* isolated Co adatom on Cu(111) under 1.5% biaxial compressive strain: r2SCAN+rVV10 nearest-neighbor Cu distance at the saddle point of the minimum-barrier hop 2.32 angstrom, height above the topmost atom of the clean surface at the saddle point of the lowest-barrier hop 1.83 angstrom, Bader charge at the transition state of the lowest-barrier hop 0.22 e, adatom spin moment magnitude (Hirshfeld) at the lowest-barrier hopping saddle point 2.12 Bohr magnetons